Calculated properties

monoclinic Sr₂ScRuO₆ (space group C2/m, no. 12); r2SCAN meta-GGA; elastic modulus c44: 39.4 GPa; elastic modulus c55: 103 GPa; elastic modulus c66: 47.9 GPa; elastic modulus c15: 7.0 GPa; elastic modulus c25: -21.1 GPa; elastic modulus c35: -5.7 GPa
hexagonal BaAl(BO₃)F₂ (space group P6₃/m, no. 176); r2SCAN meta-GGA; elastic modulus c11: 166 GPa; elastic modulus c12: 77.7 GPa; elastic modulus c13: 40.9 GPa; elastic modulus c33: 98.2 GPa; elastic modulus c44: 44.1 GPa
Lu2CoGe2 (space group C2/m); r2SCAN meta-GGA; elastic modulus c44: 68.1 GPa; elastic modulus c55: 67.9 GPa; elastic modulus c66: 65.9 GPa; elastic modulus c15: -4.0 GPa; elastic modulus c25: 9.8 GPa; elastic modulus c35: 5.9 GPa
CoSn2 (space group I4/mcm); r2SCAN meta-GGA; elastic modulus c11: 222 GPa; elastic modulus c12: 47.9 GPa; elastic modulus c13: 53.0 GPa; elastic modulus c33: 191 GPa; elastic modulus c44: 53.0 GPa; elastic modulus c66: 70.0 GPa
tetragonal TaPd₆In (space group P4/mmm, no. 123); r2SCAN meta-GGA; elastic modulus c11: 275 GPa; elastic modulus c12: 148 GPa; elastic modulus c13: 144 GPa; elastic modulus c33: 261 GPa; elastic modulus c44: 94.4 GPa; elastic modulus c66: 109 GPa
monoclinic TaS₃ (space group C2/m, no. 12); r2SCAN+rVV10; elastic modulus c11: 51.7 GPa; elastic modulus c12: 13.5 GPa; elastic modulus c13: 22.0 GPa; elastic modulus c22: 199 GPa; elastic modulus c23: 18.5 GPa; elastic modulus c33: 61.1 GPa
C9H7N3OS (space group P-1); r2SCAN+rVV10; elastic modulus c11: 38.8 GPa; elastic modulus c12: 6.0 GPa; elastic modulus c13: 5.8 GPa; elastic modulus c22: 15.5 GPa; elastic modulus c23: 14.6 GPa; elastic modulus c33: 27.5 GPa
orthorhombic YScZr₂ (space group Amm2, no. 38); r2SCAN meta-GGA; elastic modulus c44: 26.3 GPa; elastic modulus c55: 36.6 GPa; elastic modulus c66: 39.1 GPa